{"formula": "GaSb (F-43m) with 6.25% of the Sb atoms replaced by Se (1.1×10²¹ cm⁻³)", "case": "periodic array of neutral dopants, at the undoped r2SCAN+rVV10 lattice, no spin-orbit coupling", "xc": "TASK on r²SCAN geometries", "remark": "not checked against measurements; the band is ill-defined at some k-points", "spectral weight of the band crossing EF after unfolding [%]": 60, "Se contribution to the band at the Fermi level [%]": 6.5, "percentage contribution of the replaced atom to the undoped band at the Fermi level [%]": 3.2}
{"formula": "GaAs (F-43m) with 6.25% of the Ga atoms replaced by Hg (1.4×10²¹ cm⁻³)", "case": "periodic array of neutral dopants, at the undoped r2SCAN lattice, no spin-orbit coupling", "xc": "LAK on r²SCAN geometries", "remark": "not checked against measurements", "spectral weight of the band crossing EF after unfolding [%]": 66, "Hg contribution to the band at the Fermi level [%]": 9.2, "percentage contribution of the replaced atom to the undoped band at the Fermi level [%]": 1.8}